Simulation summary

crystal & symmetry & system & theory & remark & result \\
\hline
the gas-phase reaction HfCp2Cl2 + Si(OH)3(Si(OH)3) → Hf(Si(OH)3)Cp2Cl + SiCl(OH)3 & - & second reactant: a molecular model of an oxygen vacancy, which is an Si-Si bond; surface modeled: silica & ωB97M-V//ωB97X-D3(BJ) & another of the model's groups binds in the highest saddle, which may lie too low & Eckart tunneling coefficient of the highest-lying transition state at 100 °C 1; Eckart tunneling coefficient of the highest-lying transition state at 200 °C 1; Eckart tunneling coefficient of the highest-lying transition state at 300 °C 1; Eckart tunneling coefficient of the highest-lying transition state at 400 °C 1 \\
gas-phase oxidative addition of H$_{2}$ to IrCl(CO)$_{3}$ to form IrH$_{2}$Cl(CO)$_{3}$ & - & - & r2SCAN-D4//ωB97X-D3(BJ) & the same calculation in ωB97M-V missed its lab check on transition metals' reaction enthalpies & H(products) − H(reactants) at 298 K -22.9 kJ mol⁻¹ \\
a-In-Ga-O (cation ratio In:Ga = 1:5) & - & O atom (bonded to 1 In and 2 Ga; 2.92 Å from the defect) at an O vacancy (charge 0; the missing O was bonded to 3 Ga; nearest metals Ga at 1.5 Å, Ga at 1.6 Å, Ga at 2.3 Å, In at 3.1 Å and Ga at 3.4 Å) & HSE06 on r2SCAN geometries & such values missed their lab check; a learned potential made the glass; the sign means little, as η is near 1 & NQCC C_Q for ¹⁷O 5.67 MHz \\
monoclinic ZrO$_{2}$ & P2$_{1}$/c, No. 14 & pair made of a substitutional C impurity at the O site and a H interstitial, charge 0, spin 1/2, on the O site with 3 Zr at a mean 2.09 Å, about C1 symmetry, nucleus: Zr with 6 O at 2.10 to 2.24 Å, 1 C at 2.21 Å and 1 H at 2.25 Å, 2.21 Å from the atom with the most spin & DD-PBE0 on HSE06 geometries & this charge is never the stable one; the isotropic part lacks core polarization & ⁹¹Zr dipolar hyperfine term T (A∥ = a$_{iso}$ + 2T) -4.40 MHz \\
Al$_{2}$O$_{3}$ (amorphous, 7.2 surface OH per nm²) & - & Si atom (bonded to 3 Cl and Si) of intact adsorbed Si2Cl6, surface coverage 0.90 nm⁻² & HSE06 ΔSCF on r2SCAN+rVV10 geometries & its lab check passed, but had no case like this; one small patch, and a learned potential made the glass; the surface is metastable, as it has a lower form; a bond of the surface opens & Si 2p3/2 BE (vs. E$_{vac}$ of the adsorbate-free surface, one-point calibration to experiment) 107.73 eV \\
m-HfO$_{2}$ & - & pair made of a substitutional Si impurity at the Hf site and a H interstitial, charge +1, atom: Si with 4 O at 1.63 to 1.69 Å, part of the defect & r2SCAN ΔSCF & such values missed their lab check; the frozen core may make Si's shifts 10 to 20% too large & Si 2p binding energy minus that of silicon substituting for hafnium in charge state 0 0.01 eV; initial-state Si 2p binding-energy shift with respect to the Si_Hf defect with charge 0 -0.06 eV; final-state relaxation contribution to the Si 2p BE shift (reference: Si on the Hf sublattice at charge 0) 0.07 eV \\
non-crystalline In–Ga–Zn oxide with [In]:[Ga]:[Zn] = 3:1:2 & - & O atom (neighbours In at 2.08 Å (which has 6 O), In at 2.10 Å (5 O), In at 2.10 Å (5 O)), defect-free, melt-quenched sample 4, broadened by 1 eV, energy scale aligned to the experimental peak of ZnO & r2SCAN with half a core hole & not checked against measurements; a learned potential made the glass & absolute height of the 1st of 3 peaks in the oxygen K-edge absorption spectrum 0.79 Mb; absolute height of the 2nd of 3 peaks in the oxygen K-edge absorption spectrum 0.61 Mb; σ$_{abs}$ at the 3rd of 3 O K-edge peaks 1.06 Mb \\
freestanding (0001)-oriented film of wurtzite AlN (P63mc, 3 cation layers thick) & - & 2×2 supercell, 3 F⁻ adsorbed on the positive surface and as many H⁺ on the negative surface per 33 Å² cell & r2SCAN+rVV10 & not checked against measurements & mean metal–ligand bond distance ⟨d⟩ in metal layer 1 numbered from the positive polar face 1.854 Å; mean metal–ligand bond distance ⟨d⟩ in metal layer 2 numbered from the positive polar face 1.892 Å; mean metal–ligand bond distance ⟨d⟩ in metal layer 3 numbered from the positive polar face 1.876 Å \\
reaction Ru(acac)3(g) + 3 HCHO(g) → Ru(s) + 27/4 C2H4(g) + 9/2 CO2(g) & - & acac: acetylacetonate & ωB97M-V with measured sublimation enthalpies & this method missed its lab check & reaction enthalpy at 298 K -0.15 eV \\
a-In-Zn-O (cation ratio In:Zn = 1:3) & - & 16 O atoms (those within 4 Å of the defect) at an O vacancy holding one H (charge -1; as H on metal; the missing O was bonded to 1 In and 3 Zn; nearest metals Zn at 1.5 Å, Zn at 1.8 Å, In at 2.0 Å, Zn at 2.5 Å and Zn at 3.1 Å) & r2SCAN & not checked against measurements; a learned potential made the glass; it may ionize in a larger cell; metals trap two of the electrons, and in HSE06 such forms are almost never as stable as charge +1; without the cell's charged background, about 0.2 eV higher per unit of positive charge & mean initial-state O 1s core-level shift (CLS) in binding energy vs. the same atoms without the defect -0.03 eV \\
the reaction SiH2CH3* → CH3* + SiH2* on W(110) & - & - & RPBE//rev-vdW-DF2 & not checked against measurements & reaction energy E$_{rxn}$, non-interacting separate adsorbates 0.25 eV \\
otherwise clean Si(001)-2×1 with an in-plane strain of −3.0% & - & reaction H* + H* → H2(g) (recombinative desorption) at neighbouring atoms of two dimers in one row (Si-H and Si-H), surface cell area 2.22 nm² & transition-state theory on rev-vdW-DF2//r2SCAN+rVV10 & r2SCAN+rVV10 missed its lab check on barriers; a state with two lone dangling bonds may have a lower, spin-polarized form & log10 of the rate coefficient for crossing the barrier, in s⁻¹, at 400 °C 1.7; log10 of the rate coefficient for crossing the barrier, in s⁻¹, at 600 °C 4.4; log10 of the rate coefficient for crossing the barrier, in s⁻¹, at 800 °C 6.1; log10 of the rate coefficient for crossing the barrier, in s⁻¹, at 1000 °C 7.2 \\
non-crystalline In–Ga–Zn oxide with [In]:[Ga]:[Zn] = 3:2:1 & - & O vacancy (charge +1; the missing O was bonded to 3 In and 1 Ga; nearest metals In at 1.6 Å, Ga at 2.0 Å, In at 2.5 Å, In at 2.7 Å and Zn at 3.3 Å) & r2SCAN & not checked against measurements; a learned potential made the glass; it may ionize in a larger cell; this form is never the stable one in HSE06 & standard deviation σ of the entire In, Ga and H hyperfine pattern in ESR 298.1 mT; square root of the second central moment of the full EPR spectrum due to In, Ga and H hyperfine interactions without the nucleus contributing most 88.9 mT; spin-density participation ratio normalised to a cell of about 170 atoms 0.167 \\
beta-Si$_{3}$N$_{4}$ & - & pair made of a substitutional Mg impurity at the Si site and a H interstitial, defect charge -1, C1 point symmetry & r2SCAN & further local modes may be missing & d(H–N) at the defect 1.044 Å; H···A distance (A = nearest acceptor faced by the defect H, here N) 1.734 Å; total spin magnetic moment 0 Bohr magnetons \\
exchange reaction HF + [MoO$_{3}$F(H$_{2}$O)]⁻ ⇌ H$_{2}$O + [MoO$_{2}$F$_{2}$(OH)]⁻ in aq. solution & - & - & ωB97M-V/C-PCM//B3LYP-D4 with no outer waters & not checked against measurements, and ωB97M-V/SMD's mean absolute error on binding constants is 8.1 log units & decimal logarithm of the equilibrium constant K at 25 °C 6.9 \\
O adsorbed on clean Cu(100), coverage 1.0 nm⁻² & - & removal of one surface atom as Cu(g), surface unit cell of 1.01 nm² & rev-vdW-DF2//r2SCAN+rVV10 & not checked against measurements; an upper bound & ΔE$_{removal}$ at the most favorable site found, with any ligands drawn from the surface 4.11 eV \\
(10-13)[1-210] symmetric tilt grain boundary in AlB2-type TiB2 & - & - & PBEsol & not checked against measurements & work of separation into two free surfaces 5.76 J/m^2 \\
H-passivated diamond(111) with a single H on each top-layer C & - & band of the C-H stretch of CH bonded to three C (5 modes per cell) at the reacting site before the step C-H* + MoO2Cl2 → C-MoO2Cl* + HCl, 0.9 nm² supercell & r2SCAN+rVV10 & - & bond length averaged over the stretching bonds 1.106 Å; axial component of the bond's Cartesian interatomic force constant 26.5 eV/Å² \\
clean NiSi(010) slab (Miller indices referred to the Pnma cell with b shortest) & - & C atom (in CH3; bonded to 3 H, and to Si of the surface) of reacted AlMe2Cl (split into CH3AlCl (on Ni and Si) and CH3 (on Si)), surface coverage 0.89 nm⁻² & r2SCAN+rVV10 & the thin slab distorts; the surface is metastable, as it has a lower form; other products may be lower & internuclear distance of the carbon-hydrogen bond 1.09 Å; length of the C-Si bond to the substrate 1.89 Å; Δz above the uppermost heavy atom of the adsorbate-free surface 2.0 Å \\
substitutional chlorine impurity (Cl_O) in amorphous In-Ga-Zn-O of composition In:Ga:Zn = 5:1:6 & - & charge -1, as a chloride ion, with two electrons trapped near it, with Cl bonded to Zn at 2.34 Å, In at 2.51 Å, In at 2.86 Å & r2SCAN & a learned potential made the glass; the ion has left its site, so it's more like an interstitial near a neutral vacancy & highest defect-mode frequency in the harmonic, fixed-host approximation 280 1/cm; Bader charge q$_{Bader}$ of that Cl -0.65 e \\
pristine rhodium (111) substrate & - & surface Rh atom (bonded to 9 Rh, and to Cl of the adsorbate; level with the adsorbate-free surface's top heavy atom; one of 3 alike) beside reacted SiCl2 (split into ClSi (on Rh) and Cl (on Rh)), surface coverage 1.01 nm⁻² & r2SCAN ΔSCF on r2SCAN+rVV10 geometries & its lab check passed, but had no case like this; other products may be lower & Rh 3d5/2 BE (vs. E$_{F}$, one-point calibration to experiment) 306.90 eV; binding energy offset of the rhodium 3d5/2 photoemission peak from the substrate's own peak -0.32 eV; Rh 3d5/2 BE shift from the substrate line (initial-state part only) -0.39 eV; final-state (screening) contribution to the Rh 3d5/2 binding energy shift from the substrate line 0.07 eV \\
antipolar Pbca phase of HfO$_{2}$ with In and Nb substituted on 6.25% and 6.25% of the cation sites, respectively & - & stress-free, Hf$_{28}$In$_{2}$Nb$_{2}$O$_{64}$ SQS supercell, one configuration & HSE06 on r2SCAN+rVV10 geometries & not checked against measurements & shift of the highest occupied level from its position in the polar Pca2_1 phase, using anion alignment -0.11 eV; lowest unoccupied level relative to that of the polar Pca21 phase, aligned at the anions -0.05 eV \\
α-cristobalite SiO2(101) with 4.9 single silanols per nm² & - & band of the scissor of NH2 bonded to Hf (one mode per cell) at the reacting site after the step O-HfCl3* + NH3 → O-HfCl2(NH2)* + HCl (earlier: HfCl4 binds at O-H and loses Cl as HCl), 1.6 nm² cell & PBEsol & such values missed their lab check in r2SCAN+rVV10; the product may have lower forms & ω$_{harm}$ 1467 1/cm \\
clean TiN(100) & - & reaction MoCl5 → MoCl4* + Cl* at a full inhibitor layer of trimethoxy(phenyl)silane (bound by SiPh(OMe)3 → SiC8H11O2* + CH3O*; 1.1 per nm²), less one molecule per cell,, A = 1.78 nm², P = 10 Pa & transition-state theory on optB88-vdW//r2SCAN+rVV10 & not checked against measurements; the product can fall back, so it assumes a further step that takes 1 s; with estimated vibrations & log10 of the net rate per site in s⁻¹ at 250 °C, ignoring competing reactions 2.5; log10 of the net rate per site in s⁻¹ at 400 °C, ignoring competing reactions 2.0; log10 of the net rate per site in s⁻¹ at 550 °C, ignoring competing reactions 1.8 \\